Q: What does r2SCAN give for Y2Ni3B6 [Cmmm]?
A: The energy width ΔE of the hyperbolic window is 0.00 eV and the absorptive part ε2 of the interband dielectric function averaged from 800 to 2500 nm is 36.

Task: estimate the r2SCAN result for tetragonal PtRh₃Mg₄ [I4/mmm].
Answer: energy width ΔE of the hyperbolic window 0.00 eV and absorptive part ε2 of the interband dielectric function averaged from 800 to 2500 nm 20